First-principles data

Crystal; Case; Theory; Remark; Result
hydrogenated amorphous silicon nitride (SiN:H) with 20% H (modelled as Si44N62H26); reaction Si-N + HF → Si-F + H-N of one molecule with one Si-N bond, at one 1.76 Å bond picked as typical, with the attacked Si bonded to 4 N, and the leaving N to 3 Si at angles of 120° and 122° to the bond, in the product; r2SCAN+rVV10; "the glass is a bond-switching model; other bonds change too; the attacked bond doesn't fully break"; "QTAIM charge of the attacked Si center 3.06 e; AIM charge on the departing nitrogen atom -2.00 e; net Bader charge on the reacting molecule's F -0.88 e; QTAIM charge of the transferred H atom 0.47 e"
porous organosilicate glass (SiCOH) with two methyl groups to three Si (modelled as Si27C18O45H54); reaction Si-CH3 + NH3 → Si-NH2 + CH4 of one molecule with one Si-CH3 bond, at one 1.83 Å bond picked as typical, with the attacked Si bonded to 3 O and 1 C, and the leaving C to 3 H and 1 Si at angles of 110°, 110° and 112° to the bond, before the molecule comes; r2SCAN+rVV10; the glass is a bond-switching model; "QTAIM charge of the attacked Si center 3.16 e; AIM charge on the departing carbon atom -0.74 e"
hydrogenated amorphous silicon carbonitride (a-SiCN:H, 21 at.% H, Si₄₆N₃₂C₂₆H₂₈ cell); reaction Si-N + NH3 → Si-NH2 + H-N of one molecule with one Si-N bond, at one 1.81 Å bond picked as typical, with the attacked Si bonded to 3 N and 1 C, and the leaving N to 3 Si at angles of 113° and 121° to the bond, in the product; r2SCAN+rVV10; "the glass is a bond-switching model; other bonds change too"; "QTAIM charge of the attacked Si center 3.00 e; AIM charge on the departing nitrogen atom -1.94 e; net Bader charge on the reacting molecule's N -1.66 e; QTAIM charge of the transferred H atom 0.38 e"
hydrogenated amorphous silicon carbide (SiC:H) with 42% H (modelled as Si40C44H60); reaction Si-H + HCl → Si-Cl + H2 of one molecule with one Si-H bond, at one 1.48 Å bond picked as typical, with the attacked Si bonded to H at 1.48, C at 1.85, C at 1.87 and C at 1.89 Å, and the leaving H to 1 Si, in the product; r2SCAN+rVV10; the glass is a bond-switching model; "QTAIM charge of the attacked Si center 2.79 e; net Bader charge on the reacting molecule's Cl -0.77 e"
P-doped amorphous SiO2 (PSG) with eight Si atoms for every P atom (simulation cell Si₃₂P₄O₇₄); reaction Si-O + NH3 → Si-NH2 + H-O of one molecule with one Si-O bond, at a representative 1.6 Å Si–O bond, attacked Si coordinated by 4 O, leaving O by 2 Si, Si–O–Si angle 161°, before adsorption of the molecule; r2SCAN+rVV10; the glass is a bond-switching model; "QTAIM charge of the attacked Si center 3.27 e; AIM charge on the departing oxygen atom -1.63 e"
amorphous Hf₂Si₂O₅N₂ network; reaction Si-N + H2O → Si-OH + H-N of one molecule with one Si-N bond, at one 1.69 Å bond picked for a low transition state, with the attacked Si bonded to 3 O and 1 N, and the leaving N to 1 Si and 3 Hf at angles of 95°, 97° and 138° to the bond, before the molecule comes; r2SCAN+rVV10; a learned potential made the glass; "QTAIM charge of the attacked Si center 3.18 e; AIM charge on the departing nitrogen atom -1.96 e"
hydrogenated amorphous silicon carbonitride (a-SiCN:H, 39 at.% H, Si₃₆N₂₂C₂₈H₅₄ cell); reaction Si-C + HCl → Si-Cl + H-C of one molecule with one Si-C bond, at the transition state for a single 1.92 Å bond selected for its low TS energy, attacked Si coordinated by 2 N and 2 C, leaving C by 1 H and 3 Si at 93°, 102° and 146° to that bond; r2SCAN+rVV10; "the glass is a bond-switching model; the highest of 2 saddles"; "QTAIM charge of the attacked Si center 2.78 e; AIM charge on the departing carbon atom -1.68 e; net Bader charge on the reacting molecule's Cl -0.74 e; QTAIM charge of the transferred H atom 0.18 e"
normal-density amorphous SiO₂ generated by bond switching; reaction Si-O + HF → Si-F + H-O of one molecule with one Si-O bond, single typical site, bond length 1.62 Å, target Si coordination: 4 O, leaving O coordination: 2 Si, bond angle at O: 157°, evaluated for the reaction product; r2SCAN+rVV10; the glass is a bond-switching model; "QTAIM charge of the attacked Si center 3.29 e; AIM charge on the departing oxygen atom -1.46 e; net Bader charge on the reacting molecule's F -0.86 e; QTAIM charge of the transferred H atom 0.65 e"
carbon-doped oxide (SiCOH) with one CH3 for every three Si (amorphous Si₃₀C₁₀O₅₅H₃₀ model); reaction Si-O + HCl → Si-Cl + H-O of one molecule with one Si-O bond, product state for one 1.62 Å Si–O bond chosen for a low-energy transition state, attacked Si bonded to 4 O, leaving O bonded to 2 Si with a bond angle of 122°; r2SCAN+rVV10; the glass is a bond-switching model; "QTAIM charge of the attacked Si center 3.18 e; AIM charge on the departing oxygen atom -1.45 e; net Bader charge on the reacting molecule's Cl -0.75 e; QTAIM charge of the transferred H atom 0.64 e"
organosilicate glass (SiCOH) with one methyl group to each Si (modelled as Si22C22O33H66); reaction Si-O + HF → Si-F + H-O of one molecule with one Si-O bond, at one 1.63 Å bond picked for a low product, with the attacked Si bonded to 3 O and 1 C, and the leaving O to 2 Si at an angle of 135° to the bond, in the product; r2SCAN+rVV10; the glass is a bond-switching model; "QTAIM charge of the attacked Si center 3.15 e; AIM charge on the departing oxygen atom -1.47 e; net Bader charge on the reacting molecule's F -0.86 e; QTAIM charge of the transferred H atom 0.65 e"
amorphous Si₄₀O₄₀N₁₈C₁₀H₁₄ cell representing SiOCN with 11 at.% H; reaction Si-N + HCl → Si-Cl + H-N of one molecule with one Si-N bond, at one 1.69 Å bond picked for a low transition state, with the attacked Si bonded to 2 O and 2 N, and the leaving N to 1 H and 2 Si at angles of 117° and 135° to the bond, with the molecule beside it, before it reacts; r2SCAN+rVV10; the glass is a bond-switching model; "QTAIM charge of the attacked Si center 3.18 e; AIM charge on the departing nitrogen atom -1.98 e; net Bader charge on the reacting molecule's Cl -0.40 e; QTAIM charge of the transferred H atom 0.38 e"
amorphous SiO2 with one OH group to six Si (modelled as Si36O75H6); reaction Si-OH + HCl → Si-Cl + H2O of one molecule with one Si-OH bond, at one 1.62 Å bond picked as typical, with the attacked Si bonded to 4 O, and the leaving O to 1 H and 1 Si at an angle of 114° to the bond, in the product; r2SCAN+rVV10; the glass is a bond-switching model; "QTAIM charge of the attacked Si center 3.19 e; net Bader charge on the reacting molecule's Cl -0.76 e"
H-free a-SiO_xC_y with 9 at.% C (cell composition Si₄₂C₁₀O₆₄); reaction Si-O + HF → Si-F + H-O of one molecule with one Si-O bond, state: TS, site: one bond picked for low ETS, r = 1.7 Å, attacked Si coordination: 3 O + 1 C, leaving O coordination: 2 Si at 125° to the bond; r2SCAN+rVV10; the glass is a bond-switching model; "QTAIM charge of the attacked Si center 3.10 e; AIM charge on the departing oxygen atom -1.56 e; net Bader charge on the reacting molecule's F -0.80 e; QTAIM charge of the transferred H atom 0.71 e"
amorphous Si₂N₂O network; reaction Si-N + NH3 → Si-NH2 + H-N of one molecule with one Si-N bond, at one 1.87 Å bond picked for a low product, with the attacked Si bonded to 1 O and 3 N, and the leaving N to 3 Si at angles of 89° and 153° to the bond, at the transition state; r2SCAN+rVV10; "a learned potential made the glass; the highest of 2 saddles"; "QTAIM charge of the attacked Si center 3.12 e; AIM charge on the departing nitrogen atom -2.14 e; net Bader charge on the reacting molecule's N -1.54 e; QTAIM charge of the transferred H atom 0.46 e"
amorphous Si₄O₅N₂ network; reaction Si-O + H2O → Si-OH + H-O of one molecule with one Si-O bond, at one 1.64 Å bond picked for a low transition state, with the attacked Si bonded to 3 O and 1 N, and the leaving O to 2 Si at an angle of 94° to the bond, before the molecule comes; r2SCAN+rVV10; a learned potential made the glass; "QTAIM charge of the attacked Si center 3.21 e; AIM charge on the departing oxygen atom -1.61 e"
amorphous CaMgSi₂O₆ network; reaction Si-O + H2O → Si-OH + H-O of one molecule with one Si-O bond, at one 1.68 Å bond picked as typical, with the attacked Si bonded to 4 O, and the leaving O to 2 Si and 1 Ca at angles of 89° and 124° to the bond, in the product; r2SCAN+rVV10; "a learned potential made the glass; other bonds change too"; "QTAIM charge of the attacked Si center 3.20 e; AIM charge on the departing oxygen atom -1.49 e; net Bader charge on the reacting molecule's O -1.46 e; QTAIM charge of the transferred H atom 0.64 e"
F-doped silicon oxide (SiOF) with 7 at.% F (amorphous Si₃₆F₈O₆₈ model); reaction Si-F + H2 → Si-H + HF of one molecule with one Si-F bond, at one 1.59 Å bond picked for a low transition state, with the attacked Si bonded to F at 1.59, O at 1.60, O at 1.60 and O at 1.62 Å, and the leaving F to 1 Si, in the product; r2SCAN+rVV10; the glass is a bond-switching model; "QTAIM charge of the attacked Si center 3.12 e; net Bader charge on the reacting molecule's attacking H -0.65 e"
silicon-rich amorphous SiN:H containing 13 at.% hydrogen (modeled as Si₅₂N₅₆H₁₆); reaction Si-N + H2O → Si-OH + H-N of one molecule with one Si-N bond, at one 1.73 Å bond picked as typical, with the attacked Si bonded to 1 H, 2 N and 1 Si, and the leaving N to 3 Si at angles of 108° and 127° to the bond, with the molecule beside it, before it reacts; r2SCAN+rVV10; "the glass is a bond-switching model; other bonds change too"; "QTAIM charge of the attacked Si center 1.89 e; AIM charge on the departing nitrogen atom -2.33 e; net Bader charge on the reacting molecule's O -1.32 e; QTAIM charge of the transferred H atom 0.63 e"
amorphous Si₂₈B₂₄N₅₄C₈H₁₀ cell representing SiBCN with 8 at.% H; reaction Si-C + NH3 → Si-NH2 + H-C of one molecule with one Si-C bond, at one 1.77 Å bond picked for a low transition state and for a low product, with the attacked Si bonded to 2 N and 1 C, and the leaving C to 1 B and 2 Si at angles of 110° and 117° to the bond, at the transition state; r2SCAN+rVV10; "the glass is a bond-switching model; the attacked bond doesn't fully break"; "QTAIM charge of the attacked Si center 3.00 e; AIM charge on the departing carbon atom -2.46 e; net Bader charge on the reacting molecule's N -1.60 e; QTAIM charge of the transferred H atom 0.36 e"
amorphous Si₃N₄ network; reaction Si-N + HCl → Si-Cl + H-N of one molecule with one Si-N bond, single typical site, bond length 1.65 Å, target Si coordination: 4 N, leaving N coordination: 2 Si, bond angle at N: 129°, evaluated for the reaction product; r2SCAN+rVV10; "a learned potential made the glass; other bonds change too; the molecule splits at another bond first; the attacked bond doesn't fully break"; "QTAIM charge of the attacked Si center 3.13 e; AIM charge on the departing nitrogen atom -1.98 e; net Bader charge on the reacting molecule's Cl -0.81 e; QTAIM charge of the transferred H atom 0.42 e"
CH₂-bridged OSG (SiCOH) with CH₂ at 25% of the bridging sites (modeled as Si₃₂C₁₆O₄₈H₃₂); reaction Si-O + HBr → Si-Br + H-O of one molecule with one Si-O bond, with the unreacted molecule next to a single site chosen for low TS energy (bond length 1.64 Å, attacked Si bound to 3 O and 1 C, leaving O bound to 2 Si at 135° to the bond); r2SCAN+rVV10; the glass is a bond-switching model; "QTAIM charge of the attacked Si center 3.15 e; AIM charge on the departing oxygen atom -1.64 e; net Bader charge on the reacting molecule's Br -0.20 e; QTAIM charge of the transferred H atom 0.21 e"
borophosphosilicate glass with three B and two P to 14 Si (modelled as Si28B6P4O75); reaction Si-O + H2 → Si-H + H-O of one molecule with one Si-O bond, at one 1.62 Å bond picked as typical, with the attacked Si bonded to 4 O, and the leaving O to 2 Si at an angle of 136° to the bond, before the molecule comes; r2SCAN+rVV10; the glass is a bond-switching model; "QTAIM charge of the attacked Si center 3.26 e; AIM charge on the departing oxygen atom -1.63 e"